When ordered Hf0.5Zr0.5N (P-6m2, #187) is calculated with DFT-PBE, the density of states within about 0.2 eV of the Fermi level is 0.269 states/eV per atom, the shear modulus (Hill average) is 150.9 GPa, the Young's modulus (Hill average) is 378.1 GPa, the elastic constant C11 is 495.8 GPa, the elastic constant C12 is 144.6 GPa and the elastic constant C13 is 121.1 GPa.

We ran DFT-PBE on C54 TiGe2(001) (8.8 Å thick layer) and found that its density of states within about 0.2 eV of the Fermi level is 0.955 states/eV per atom.

We ran DFT-PBE on fcc Cu(111) (22.7 Å thick layer) and found that its density of states within about 0.2 eV of the Fermi level is 0.314 states/eV per atom.

We ran DFT (LDA) on CoNiGe2(010) (Pmc2_1, #26) (17.8 Å thick layer) and found that its density of states within about 0.2 eV of the Fermi level is 0.414 states/eV per atom.

When the (001) surface of simple cubic Ge (Pm-3m) (8.1 Å film) is calculated with DFT-PBE, the density of states within about 0.2 eV of the Fermi level is 0.623 states/eV per atom.

When a (010) slab of TiSi (roughly 8 Å in thickness, outermost Ti sites occupied by Hf) is calculated with DFT-PBEsol, the density of states within about 0.2 eV of the Fermi level is 0.688 states/eV per atom.

When Sc2Al(10-10) (P6_3/mmc, #194) (4.2 Å thick layer) is calculated with DFT-r2SCAN, the density of states within about 0.2 eV of the Fermi level is 1.139 states/eV per atom.

We ran DFT-PBE on ordered NbAs0.5P0.5(010) (Imm2, #44) (6.8 Å thick layer) and found that its density of states within about 0.2 eV of the Fermi level is 0.571 states/eV per atom.